Computed values

Within r2SCAN+rVV10, H2O2 on an isolated monolayer of MoS2 (adsorbed as the whole molecule, 0.72 per square nanometre) is found to have a surface deformation energy of 0.00 eV, an adsorbate deformation energy of 0.01 eV, an interaction energy between the deformed adsorbate and the deformed surface of -0.24 eV, a nonlocal vdW term of the adsorption energy of -0.12 eV, a change in zero-point energy upon adsorption of 0.02 eV and a highest adsorbate harmonic frequency of 3691 1/cm.
Within r2SCAN+rVV10, SiMe3Cl adsorbed on chlorinated monoclinic HfO2(-111), with 2.3 terminal Cl and 6.9 bridging Cl per nm² (adsorbed as the whole molecule, 0.76 per square nanometre) is found to have a surface deformation energy of 0.01 eV, an adsorbate deformation energy of 0.01 eV, an interaction energy between the deformed adsorbate and the deformed surface of -0.43 eV and a nonlocal vdW term of the adsorption energy of -0.29 eV.
pyrrole adsorbed on diamond(100)-(2×1), with one H on each dimer atom (adsorbed as the whole molecule, 0.99 per square nanometre) was studied in r2SCAN+rVV10, where its surface deformation energy equals 0.00 eV, its adsorbate deformation energy equals 0.00 eV, its interaction energy between the deformed adsorbate and the deformed surface equals -0.38 eV and its nonlocal vdW term of the adsorption energy equals -0.27 eV.
SiMe3Cl adsorbed on β-Si3N4(0001) with 6.0 OH and 6.0 NH per nm² (adsorbed as the whole molecule, 0.67 per square nanometre) was studied in r2SCAN+rVV10 (remark: the surface is metastable, as it has a lower form), where its surface deformation energy equals 0.14 eV, its adsorbate deformation energy equals 0.02 eV, its interaction energy between the deformed adsorbate and the deformed surface equals -0.62 eV and its nonlocal vdW term of the adsorption energy equals -0.29 eV.
Within r2SCAN+rVV10, MoO2Cl2 on the fluorinated rutile TiO2(110) surface carrying 5.2 terminal and 5.2 bridging F atoms per nm² (adsorbed as the whole molecule, 0.87 per square nanometre) (remark: the surface is metastable, as it has a lower form) is found to have a surface deformation energy of 2.11 eV, an adsorbate deformation energy of 1.34 eV, an interaction energy between the deformed adsorbate and the deformed surface of -4.06 eV, a nonlocal vdW term of the adsorption energy of -0.43 eV, a change in zero-point energy upon adsorption of 0.05 eV and a highest adsorbate harmonic frequency of 1045 1/cm.
Cl2 adsorbed on Si(100)-(2×1), with one OH and one H on each dimer, and every OH on the same side of the row (coverage 0.85 per nm², intact) was studied in r2SCAN+rVV10 (remark: at best metastable, as a reacted form is lower in r2SCAN+rVV10), where its surface deformation energy equals 0.03 eV, its adsorbate deformation energy equals 0.01 eV, its interaction energy between the deformed adsorbate and the deformed surface equals -0.43 eV, its nonlocal vdW term of the adsorption energy equals -0.14 eV, its change in zero-point energy upon adsorption equals 0.02 eV and its highest adsorbate harmonic frequency equals 475 1/cm.
Within r2SCAN+rVV10, SiH4 adsorbed on the clean Al(111) surface (adsorbed as the whole molecule, 0.91 per square nanometre) is found to have a surface deformation energy of 0.00 eV, an adsorbate deformation energy of 0.00 eV, an interaction energy between the deformed adsorbate and the deformed surface of -0.19 eV, a nonlocal vdW term of the adsorption energy of -0.12 eV, a change in zero-point energy upon adsorption of 0.01 eV and a highest adsorbate harmonic frequency of 2227 1/cm.
Within r2SCAN+rVV10, Zr(NMe2)4 adsorbed on amorphous Al2O3 with 7.2 F per nm² (adsorbed as the whole molecule, 0.45 per square nanometre) (remark: one small patch, and a learned potential made the glass; the surface is metastable, as it has a lower form; a bond of the surface opens) is found to have a surface deformation energy of 2.61 eV, an adsorbate deformation energy of 1.91 eV, an interaction energy between the deformed adsorbate and the deformed surface of -7.66 eV and a nonlocal vdW term of the adsorption energy of -0.83 eV.
Within r2SCAN+rVV10, PhSH adsorbed on hydroxylated monoclinic ZrO2(-111), with 4.5 bridging OH per nm² (adsorbed as the whole molecule, 0.75 per square nanometre) (remark: at best metastable, as a reacted form is lower in r2SCAN+rVV10) is found to have a surface deformation energy of 0.10 eV, an adsorbate deformation energy of 0.01 eV, an interaction energy between the deformed adsorbate and the deformed surface of -1.22 eV and a nonlocal vdW term of the adsorption energy of -0.47 eV.
Within r2SCAN+rVV10, O3 on the fluorinated rutile SnO2(110) surface carrying 4.7 terminal and 4.7 bridging F atoms per nm² (adsorbed as the whole molecule, 0.78 per square nanometre) is found to have a surface deformation energy of 0.05 eV, an adsorbate deformation energy of 0.00 eV, an interaction energy between the deformed adsorbate and the deformed surface of -0.41 eV, a nonlocal vdW term of the adsorption energy of -0.18 eV, a change in zero-point energy upon adsorption of 0.04 eV and a highest adsorbate harmonic frequency of 1228 1/cm.
Within r2SCAN+rVV10, Mo(CO)6 on a clean germanium (100) surface, p(2×2) reconstruction with asymmetric (buckled) dimers (adsorbed as the whole molecule, 0.78 per square nanometre) (remark: at best metastable, as a reacted form is lower in r2SCAN+rVV10) is found to have a surface deformation energy of 0.01 eV, an adsorbate deformation energy of 0.01 eV, an interaction energy between the deformed adsorbate and the deformed surface of -0.52 eV and a nonlocal vdW term of the adsorption energy of -0.39 eV.
Within r2SCAN+rVV10, SiMe3(OEt) adsorbed on dried amorphous SiO2, with strained, exposed Si and 1.4 free OH per nm² (adsorbed as the whole molecule, 0.69 per square nanometre) (remark: one small patch, and a learned potential made the glass; the surface is metastable, as it has a lower form) is found to have a surface deformation energy of 1.14 eV, an adsorbate deformation energy of 0.29 eV, an interaction energy between the deformed adsorbate and the deformed surface of -3.01 eV and a nonlocal vdW term of the adsorption energy of -0.48 eV.